DFT results

1. Ta3Ni intermetallic [Pm-3n]: PET-OMat-S (machine-learned potential) G_VRH 78.72 GPa, aggregate Young's modulus Y (VRH) 207.7 GPa, elastic modulus C11 348.6 GPa, elastic modulus C12 113.4 GPa, elastic modulus C44 59.85 GPa, Hill-averaged Poisson ratio 0.320
2. scandium gallium aluminum nitride ScGaAlN3 [P3m1]: MACE-MPA-0+D3(BJ) (machine-learned potential) G_VRH 123.4 GPa, aggregate Young's modulus Y (VRH) 315.3 GPa, elastic modulus C11 447.3 GPa, elastic modulus C12 156.8 GPa, elastic modulus C13 111.1 GPa, elastic modulus C33 476.8 GPa
3. ordered Mg0.5Cd0.5Se [P-4m2]: r2SCAN G_VRH 16.33 GPa, aggregate Young's modulus Y (VRH) 44.21 GPa, elastic modulus C11 77.95 GPa, elastic modulus C12 30.13 GPa, elastic modulus C13 44.11 GPa
4. beryllium iron germanide Be4FeGe [F-43m]: r2SCAN G_VRH 97.85 GPa, aggregate Young's modulus Y (VRH) 243.6 GPa, elastic modulus C11 362.2 GPa, elastic modulus C12 57.39 GPa, elastic modulus C44 72.18 GPa, v_L (polycrystal) 7.442 km s⁻¹
5. NaLi2LaBi2 intermetallic [P-3m1]: optB86b-vdW G_VRH 28.69 GPa, aggregate Young's modulus Y (VRH) 68.18 GPa, elastic modulus C11 80.34 GPa, elastic modulus C12 15.29 GPa, elastic modulus C13 19.18 GPa
6. Ni2AgPb intermetallic [Fm-3m]: MACE-MPA-0 (machine-learned potential) G_VRH 21.60 GPa, aggregate Young's modulus Y (VRH) 60.62 GPa, elastic modulus C11 111.8 GPa, elastic modulus C12 101.2 GPa, elastic modulus C44 49.43 GPa, Hill-averaged Poisson ratio 0.404
7. Rb2K2ZnBi2 intermetallic [R-3m]: r2SCAN G_VRH 5.60 GPa, aggregate Young's modulus Y (VRH) 14.51 GPa, elastic modulus C11 21.69 GPa, elastic modulus C12 7.44 GPa, elastic modulus C13 4.52 GPa
8. Cs2CdPb intermetallic [Cmcm]: SG4 G_VRH 4.84 GPa, aggregate Young's modulus Y (VRH) 12.60 GPa, Hill-averaged Poisson ratio 0.302, v_L (polycrystal) 1.794 km s⁻¹, transverse sound velocity v_t of the polycrystalline aggregate 0.955 km s⁻¹